Computed values

With r2SCAN+U+rVV10, we obtain for CaPbMnBr6 (P-31c) an electric field gradient Vzz at Ca of 0.51 ×10²¹ V/m², a η of the EFG at Ca of 0.00, an absolute value of the nuclear quadrupole coupling constant of calcium of 0.507 MHz, a Ca NQR frequency ν_NQR (highest line) of 0.109 MHz, an electric field gradient Vzz at Pb of 0.53 ×10²¹ V/m² and a η of the EFG at Pb of 0.00.
Calculations on anti-Ruddlesden–Popper Ba₄As₂O (I4/mmm) with r2SCAN+rVV10 yield a K/G of 1.80, a P-wave velocity VP of 3.84 km s⁻¹, a S-wave velocity VS of 2.17 km s⁻¹, a mean sound speed of 2.41 km s⁻¹, a Debye temperature of 225 K and a minimum lattice contribution to the thermal conductivity of 0.45 W/m-K.
With r2SCAN meta-GGA, we obtain for MnPt8 (Immm) a Fermi-level density of states of 1.10 per eV per atom.
With r2SCAN meta-GGA, we obtain for Hf₃Zr₃RhBi₂ (P6̄2m) a ħω_p of 3.30 eV, a square root of the mean-square Fermi velocity of 3.94 ×10⁵ m/s, a figure of merit ρ0λ of 18.4 ×10⁻¹⁶ Ω m², an ωp,min of 1.77 eV, an ωp,max of 5.13 eV and a resistivity scaling figure of merit ρλ for the best axis of 7.89 ×10⁻¹⁶ Ω m².
Calculations on MgPt2Al2 (Pmmn) with r2SCAN meta-GGA yield a bulk modulus B0 of 132 GPa.
Calculations on CoPdPt₃ (C2/m) with r2SCAN meta-GGA yield an absolute value of the nuclear quadrupole coupling constant of palladium of 34.6 MHz and a Pd NQR frequency ν_NQR (highest line) of 9.50 MHz.
With r2SCAN meta-GGA, we obtain for LaRhZn (Pnma) a bulk modulus B0 of 87 GPa.
Calculations on La3Co2Ni7 (R-3m) with r2SCAN meta-GGA yield a resistivity × MFP, worst axis of 52.7 ×10⁻¹⁶ Ω m².